First-principles data

crystal & space group & case & theory & E_surf [J/m2] \\
\hline
PbPt2O4 & #2 & (10-1) surface & DFT (r2SCAN) & 1.13 \\
Zr5Hg3 & #140 & (321) surface & DFT (r2SCAN) & 1.55 \\
NbCoRu & P63/mmc & (10-12) surface & DFT (r2SCAN) & 2.65 \\
SrCd2As2 & #164 & (10-12) surface & DFT (r2SCAN) & 0.62 \\
YRh3 & P63/mmc & (20-21) surface & r2SCAN+rVV10 & 2.31 \\
MgGa2Te4 & #82 & (103) surface & r2SCAN+rVV10 & 0.52 \\
Nb3Au2 & #139 & (001) surface & DFT (r2SCAN) & 1.62 \\
Bi4InS7 & #8 & (201) surface & r2SCAN+rVV10 & 0.25 \\